Within r²SCAN+rVV10, ordered Cs2.5Li0.5As (P6_3/mmc, #194) is found to have an electron effective mass m_n* (density of states) of 0.26 mₑ, a conduction band effective density of states N_c at 300 K of 3.3e+18 cm⁻³, an energy difference between the first and second conduction bands of 0.57 eV, an effective mass of a hole (m*_h) of 2.5 mₑ, a hole DOS mass m_dh of 5.5 mₑ and an effective valence band density of states (300 K) of 3.2e+20 cm⁻³.
Within r²SCAN shifted to the HSE06 gap, LaB2O4Cl (P-1, #2) is found to have a direct optical absorption onset E_onset at 1 μm⁻¹ of 6.69 eV, a calculated onset–gap separation (E_onset − E_gap) of 0.03 eV, a direct optical absorption onset E_onset at 10 μm⁻¹ of 7.11 eV, a coefficient of direct absorption for 589 nm light of 0.00 per μm and an ideal solar conversion efficiency of a 0.5 micron thick PV cell without phonon-assisted absorption of 0.0 %.
LiWO3 (C2/m) was studied in r²SCAN+U, where its splitting of the top two valence bands equals 1.91 eV.
NiGeO3 (R-3) was studied in r²SCAN+U, where its Ni 3d orbital occupancy per atom equals 8.2, its centroid of the occupied Ni 3d PDOS (E_VBM = 0) equals -2.30 eV, its Ge 4s orbital occupancy per atom equals 0.6, its centroid of the occupied Ge 4s PDOS (E_VBM = 0) equals -7.73 eV, its Ge 4p orbital occupancy per atom equals 0.9 and its centroid of the occupied Ge 4p PDOS (E_VBM = 0) equals -4.76 eV.
C5H4CdN10 (P-1, #2) was studied in r²SCAN+rVV10, where its incompressibility equals 16 GPa.
WTlCsS4 (P2_1/m, #11) was studied in r²SCAN+rVV10, where its formation enthalpy equals -0.9 eV/atom.
Within r²SCAN+rVV10, Tl3Ba2US6 (C2/m) is found to have an electron effective mass m_n* (density of states) of 7.7 mₑ, a conduction band effective density of states N_c at 300 K of 5.3e+20 cm⁻³, a ΔE to next CB (same spin) of 0.02 eV, a hole DOS mass m_dh of 20 mₑ, an effective valence band density of states (300 K) of 2.2e+21 cm⁻³ and a spacing between the uppermost valence band and the next one of like spin of 0.26 eV.
Within r2SCAN, minium (Pb3O4) is found to have a splitting of the top two valence bands of 0.00 eV.
MgXe2F16As2 (Pbam, #55) was studied in HSE06, where its calculated energy band gap equals 5.2 eV.
MnYNa2Se4 (P2/m, #10) was studied in r2SCAN, where its plasma energy equals 1.36 eV, its √⟨v_F²⟩ equals 2.73 ×10⁵ m/s, its ρ_0 × λ equals 77.2 ×10⁻¹⁶ Ω m², its minimum plasma frequency equals 0.95 eV, its maximum plasma frequency equals 1.67 eV and its resistivity scaling figure of merit ρλ for the best axis equals 56.7 ×10⁻¹⁶ Ω m².
SnIn3Zn4Sr2 (P-4m2, #115) was studied in r2SCAN, where its real part of the dielectric function at 633 nm equals -4.4 and its imaginary permittivity ε″ at 633 nm equals 21.
Within r2SCAN, CaHfP2O8 (C2/m, #12) is found to have a cohesion energy calculated with SO coupling of 6.18 eV/atom.
CaZnF5 (C2/c) was studied in r2SCAN, where its relative change in magnetic moment per unit volumetric strain, (dM/M)/(dV/V) equals 0.06 and its B equals 74.4 GPa.
Within r2SCAN, Sr2Mg6Sn3 (P-62m) is found to have an electron population outside the atomic regions per formula unit of 1.24.
TaOBrCl2 (C2/m) was studied in HSE06, where its calculated lowest direct bandgap equals 3.83 eV, its calculated E_g (with SOC) equals 3.66 eV and its calculated lowest direct energy gap with spin–orbit effects equals 3.73 eV.
Within r2SCAN, AuYBaS3 (Cmcm, #63) is found to have a calculated lowest direct energy gap with spin–orbit effects of 2.06 eV.
ZrAs (R3m, #160) was studied in r2SCAN, where its reflectance dip wavelength equals 490 nm and its reflectance at the dip equals 41 %.
Within r2SCAN, HoIrSi (Pnma) is found to have a real part of the dielectric function at 633 nm of 6.3 and an imaginary permittivity ε″ at 633 nm of 13.
C18H16S2 (P-1, #2) was studied in r²SCAN+rVV10, where its calculated lowest direct bandgap equals 1.83 eV.
Al4Pd13Y6 (Im-3m, #229) was studied in r2SCAN, where its plasma energy equals 2.91 eV, its √⟨v_F²⟩ equals 4.18 ×10⁵ m/s and its ρ_0 × λ equals 26.2 ×10⁻¹⁶ Ω m².
Within r2SCAN, BiPt2Pd4 (C2/m, #12) is found to have a Pd 4d PDOS at E_F (states/eV/Pd atom) of 0.64, a Pt 5d PDOS at E_F (states/eV/Pt atom) of 1.30, a Bi 6s PDOS at E_F (states/eV/Bi atom) of 0.14 and a Bi 6p PDOS at E_F (states/eV/Bi atom) of 0.44.
Within r2SCAN, ScMgCu2 (P63/mmc) is found to have an incompressibility of 86 GPa.
Fe6Ga (R-3m) was studied in r2SCAN, where its absorptive part of the interband relative permittivity at 3 eV equals 14 and its absorptive part of the interband relative permittivity at 5 eV equals 6.0.
Within r²SCAN+U, Na3Li3Fe2C2O14P2 (P1, #1) is found to have an atomic volume of 11 Å^3/atom.